[r²SCAN+rVV10] bare TiN(100) surface, reaction ZrCp(NMe2)3 → Zr(C5H5)(NMe2)2* + NMe2* (dissociative adsorption), 1.16 nm² simulation cell (remark: a structure isn't fully relaxed; crowded by its periodic images; its electronic state is in doubt): transition-state Bader charge of the reacting Ti atom = 1.89 e, transition-state Bader charge of the reacting Zr atom = 1.95 e, transition-state Bader charge of the reacting N atom = -1.19 e
[r²SCAN+rVV10] hydroxylated anatase TiO2(001), OH_t density = 4.7 nm⁻² (t = terminal), reaction OH* + NH3 → NH2* + H2O (surface group's replacement), 1.28 nm² simulation cell: transition-state Bader charge of the reacting Ti atom = 2.29 e, transition-state Bader charge of the reacting O atom = -1.24 e, transition-state Bader charge of the reacting N atom = -1.25 e, transition-state Bader charge of the reacting H atom = 0.64 e